DFT results

dissociation step Rh(CH2CHCH2)3(ad) → Rh(CH2CHCH2)2(ad) + CH2CHCH2(ad) on Rh(111) precovered with 3.2 × 10¹⁴ CH2CHCH2/cm², simulation cell of 1.57 nm² in the surface plane
functional: rev-vdW-DF2
remark: this method missed its lab check on clean surfaces' barriers; only an estimate, as no saddle converged
activation barrier from the adsorbed reactant: 0.95 eV
energy of the transition state relative to the gas-phase reactant: 0.51 eV

the gas-phase dissociative ionization e⁻ + Cr(CO)5(NH3) → Cr(CO)4(NH3)⁺ + CO + 2 e⁻
functional: B2GP-PLYP-D3(BJ)//ωB97X-D3(BJ)
remark: not checked against measurements; the double hybrid and the other functionals disagree; a ground state's spin is unsure; spin-contaminated
thermochemical threshold energy at 0 K: 10.01 eV

cobalt interstitial in amorphous Zn2SiO4, defect charge +3, EF at mid-gap, mean over cells (lowest-energy site in each)
functional: DFT (r2SCAN)
remark: not checked against measurements; a learned potential made the glass
solution energy (against bulk Co): 0.82 eV
solution energy (against a free Co atom): -3.81 eV

wurtzite GaN (space group P63mc), Cd on Ga's site next to Zn on Ga's site, in its lowest form at each charge
functional: hybrid DFT (HSE06)
remark: not checked against measurements
transition level above the valence band top at a hydrostatic volume change of -1.5% (0/-1): 0.436 eV
transition level above the valence band top at a hydrostatic volume change of +1.5% (0/-1): 0.427 eV
transition level above the valence band top at -2% biaxial strain in the (001) plane (0/-1): 0.457 eV
transition level above the valence band top at +2% biaxial strain in the (001) plane (0/-1): 0.295 eV
transition level above the valence band top at -1% strain under uniaxial stress along [100] in the most favourable orientation (0/-1): 0.370 eV
transition level above the valence band top at +1% strain under uniaxial stress along [100] in the most favourable orientation (0/-1): 0.381 eV

orthorhombic (Pca2_1) ZrO2(001) ferroelectric capacitor with N-terminated WN(0001) electrodes at zero bias, film: 8 cation layers, single domain, electrodes: NiAs-type WN strained to film, interfaces: abrupt, polarization reference: cubic fluorite
functional: TASK on r²SCAN+rVV10 geometries
remark: the same calculation in r2SCAN+rVV10 missed its lab check; the electrode is strained by up to 6.8%; an electrode reconstructed; includes any change in the interface's bonding
change in the electron barrier on polarization switching (pointing away from the electrode minus toward it): -2.26 eV

β-Si3N4(0001):NH2,NH (6.0 and 6.0 nm⁻²) with 1.3 nm⁻² HF then added, recoil ejection of HF from the surface, non-covalently held HF, kicked as one body along the outward normal with 1.511 eV, F depth 0.94 Å from the topmost atom, 1.50 nm² cell, 0 K, one trajectory
functional: r²SCAN molecular dynamics
remark: may be off, as the trajectory didn't conserve energy well
kinetic energy of the HF along the normal (at 14.8 fs): 1.27 eV
kinetic energy of the HF along the normal (at 29.8 fs): 1.00 eV
kinetic energy of the HF along the normal (at 46.3 fs): 0.76 eV
kinetic energy of the HF along the normal (at 65.78 fs): 0.58 eV
kinetic energy of the HF along the normal (at 88.13 fs): 0.46 eV
kinetic energy of the HF along the normal (at 113.03 fs): 0.40 eV

adsorbed SiH2I on the Si-terminated (111) surface of C54-phase TiSi2 at a C6H6 precoverage of 1.7 nm⁻², simulation cell of 1.82 nm² in the surface plane
functional: rev-vdW-DF2
remark: this method missed its lab check on clean surfaces; the clean surface's cell may differ in width
change in adsorption energy from the clean surface (positive if weaker): -0.15 eV

AlMo3 (space group Pm-3n), La diffusion via vacancies, replacing molybdenum, with a molybdenum-site vacancy as its partner
functional: RPBE on r²SCAN geometries
remark: not checked against measurements
solute-vacancy binding energy (positive if they attract): 2.77 eV

Sr/Nb co-substituted ZrO2 (monoclinic, P21/c) with cation fractions of 6.25% and 12.5%, respectively, relaxed lattice parameters and positions (zero stress), one Zr26Nb4Sr2O64 SQS, no configurational averaging
functional: r²SCAN+rVV10
effective coordination number of Nb: 6.2
mean bond length of Nb: 2.031 Å
effective coordination number of Zr: 6.7
mean bond length of Zr: 2.142 Å
effective coordination number of Sr: 6.8
mean bond length of Sr: 2.384 Å

Si0.5Ge0.5(100)-(2×1) slab whose dimer atoms each carry one Cl, surface Si atom (bonded to Cl and 2 Ge, and to N of the adsorbate; 1.9 Å below the adsorbate-free surface's top heavy atom) beside reacted NF3 (split into FN (on Ge and Si), F (on Si) and F (on Ge)), adsorbate coverage of 0.82 per nm²
functional: HSE06 ΔSCF on r²SCAN+rVV10 geometries
remark: one random arrangement of the alloy; other products may be lower
core-level Si 2p3/2 binding energy (from the vacuum level of the adsorbate-free surface, calibrated to one measured line): 106.58 eV
core-level Si 2p3/2 binding-energy shift (relative to the substrate's own line): 1.14 eV

gaseous SeMe(tBu)⁺, doublet, cation of: (tert-butyl)(methyl)selenium
functional: ωB97X-D3(BJ)
Hirshfeld charge on the Se atom: 0.51 e
Hirshfeld charge on the methyl ligand: 0.19 e
Hirshfeld charge on the tert-butyl ligand: 0.30 e
Hirshfeld spin population on the Se atom: 0.85
Hirshfeld spin population on the methyl ligand: 0.08
Hirshfeld spin population on the tert-butyl ligand: 0.08

MoO2Cl2 adsorbed on Si-terminated tetragonal MoSi2(112) precovered with 6.5 CH3 per nm², 1.24 nm² cell
functional: r²SCAN+rVV10//rev-vdW-DF2
remark: the same calculation in rev-vdW-DF2 missed its lab check on clean surfaces; the surface itself rearranges; the layer rearranges into a higher form than its reference, and a lower one may exist; it may split as it lands; an adsorbed state may be short-lived; the layer has a lower arrangement that the search missed; may include a further rebuilding of the surface
change in adsorption energy from the clean surface (positive if weaker): 0.24 eV

monoclinic ZrO2 (space group P21/c), Ge–Si defect pair (GeZr–SiZr), charge +1, spin 1/2, about C1 symmetry, nucleus: Zr with 7 O at 2.00 to 2.44 Å, 2.12 Å from the atom with the most spin
functional: hybrid DFT (HSE06)
remark: the isotropic part lacks core polarization
axial ⁹¹Zr hyperfine coupling b (A∥ = a + 2b): 0.78 MHz

a regular Al-O bond near the interface of orthorhombic HfO2(100) on amorphous Al2O3, 1.1 Å into the amorphous Al2O3 from interface 1, total charge 0, reaction: Al-O + H2 → Al-H + H-O
functional: hybrid DFT (HSE06)
remark: one path at one site in one model; an end point may not be fully relaxed; may include a change elsewhere in the stack; not checked against measurements
energy of the initial state relative to the neutral site alone and H2 in the gas: 2.01 eV
energy of the final state relative to the neutral site alone and H2 in the gas: 2.13 eV

reaction Si3H8(a) + F(a) → SiH3SiH2SiH2(a) + HF(a) on Si-terminated (112) tetragonal WSi2 precovered to 14.5 F per nm², simulation cell of 1.24 nm² in the surface plane
functional: RPBE//rev-vdW-DF2
remark: the surface itself rearranges; the layer rearranges into a lower form than its reference; the layer has a lower arrangement that the search missed; may include a further rebuilding of the surface
activation barrier from the separately adsorbed reactants: 2.12 eV

normal spinel Al2MgO4, Nb incorporated on the Mg sublattice (NbMg)
functional: hybrid DFT (HSE06)
remark: a further charge may be stable
highest stable charge: 3 e